Computed values

La on Hf's site in monoclinic HfO2 (space group P21/c) (charge +2, spin 3/2, about C1 symmetry, nucleus: O with 1 O at 2.09 Å and 4 Hf at 2.20 to 2.45 Å, 7.0 Å from the atom with the most spin) was studied in HSE06 (remark: a lower, rearranged state exists), where its isotropic ¹⁷O hyperfine coupling a equals -25.0 MHz, its axial ¹⁷O hyperfine coupling b (A∥ = a + 2b) equals -24.6 MHz, its quadrupole coupling eQVzz/h of ¹⁷O equals -7.26 MHz, its field-gradient asymmetry η equals 0.05, its net spin on the atom (in its Voronoi cell) equals 0.454 electrons and its net s spin on the atom (in its PAW sphere) equals 0.012 electrons.